Simulation summary

According to r²SCAN, SrGe3 [Pm-3m] has a V/N of 22.2 Å3/atom. At the r2SCAN, of the electrons alone, at long wavelengths level, NdAlO3 perovskite [No. 167] shows a RI of 2.060 and a birefringence Δn of 0.028. According to r²SCAN, orthorhombic BaAuPb3 [No. 65] has a ρ_calc of 9.72 g/cm3, a decomposition energy (negative if stable) of 55 meV/atom, a cohesive energy of 3.20 eV per atom and a density of states at the Fermi level of 0.42 per eV per atom. At the r²SCAN level, BaAlSiH [P3m1] (carriers: holes, per-atom: 0.05) shows a superconducting T_c at 0.05 holes/atom (r2SCAN) of 4.1 K, a superconducting critical temperature T_c at a hole doping of 0.05 per atom (anisotropic theory, r2SCAN) of 3.9 K, a λ (r2SCAN, 0.05 holes/atom) of 0.56 and a logarithmic average frequency of the Eliashberg function α²F(ω) from r2SCAN with 0.05 doped holes per atom of 24.6 meV. At the r2SCAN+rVV10 level, trigonal YAgSe2 [No. 164] shows a static dielectric constant ε_0 of 20.1. According to r2SCAN, for one domain at 0 K, hexagonal Er3CuSiS7 [No. 173] has a magnitude of d_33 along [001] of 45.9 pC/N. At the PBEsol, quasi-harmonic to first order level, omega-Zr [P6/mmm] shows a PBEsol coefficient of linear thermal expansion (CLTE) at room temperature, averaged over the three axes of 7.2 ppm/°C, an average α_L (PBEsol, 300–1000 K) of 7.5 ppm/°C and a GGA-PBEsol mean Grüneisen coefficient at room temperature of 1.18. When Zr (P63/mmc) is measured, the linear thermal expansion coefficient is 5.9 10⁻⁶/K (273 to 373 K) and the Grüneisen parameter is 0.771. At the r²SCAN level, cubic LiPtZnAl [No. 216] shows a computed band gap of 0.00 eV.